First-principles data

Crystal, Symmetry, Method, Formation energy per atom [eV/atom]
In3PAsSb, P3m1, SevenNet-l3i5 (machine-learned potential), -0.2
BaPb3S4O12, Pm, SevenNet-l3i5 (machine-learned potential), -1.5